DFT results

Ir2ZnGa(110) slab [P4/mmm], 8.5 Å thick film by r²SCAN+SOC => density of states within about 0.2 eV of the Fermi level 0.585 states/eV per atom
Co5Cu2(11-20) slab [R-3m], 6.2 Å thick film by LDA => density of states within about 0.2 eV of the Fermi level 1.103 states/eV per atom, spin polarisation near the Fermi level -66.93 %, largest spin moment on one atom 1.832 μB